Calculated properties

Task: estimate the ωB97M-V//ωB97X-D3(BJ) result for the gas-phase ion-pair formation e⁻ + SiMe(NH2)3 → SiMe(NH2)2⁺ + NH2⁻ + e⁻ (remark: not checked against measurements).
Answer: thermodynamic threshold energy at 0 K 9.45 eV

Q: What does rev-vdW-DF2 give for TaHF4(ads) on Al3Ta(110) with Al termination?
A: The shortest Ta(adsorbate)–Ta(surface) bond length is 2.70 Å, the nearest surface Al distance from adsorbate Ta is 2.86 Å, the nearest surface Al distance from adsorbate F is 1.80 Å, the nearest surface Al distance from adsorbate H is 1.72 Å, the longest Ta–F bond in the adsorbed species is 2.20 Å and the r(Ta–H) within the adsorbate is 1.91 Å.

Task: estimate the r2SCAN+rVV10//rev-vdW-DF2 result for Ti(N(CH3)2)Cp adsorbed on Si-terminated TiSi(210) (axes b < c < a) (remark: the same calculation in rev-vdW-DF2 missed its lab check).
Answer: formation energy w.r.t. Ti(s) + CH4(g) + NH3(g) + H2(g) 5.26 eV

Task: estimate the harmonic transition-state theory on RPBE//rev-vdW-DF2 result for Al(CH3)2ClF(ads) → Al(CH3)2F(ads) + Cl(ads) on IrAl(110) with mixed Al/Ir termination (remark: only an estimate, as no saddle converged).
Answer: log10 of the forward rate coefficient in s⁻¹ at 200 °C 6.7, log10 of the forward rate coefficient in s⁻¹ at 300 °C 7.8, log10 of the forward rate coefficient in s⁻¹ at 400 °C 8.5 and log10 of the reverse rate constant in s⁻¹ at 300 °C, per site at unit coverages 3.1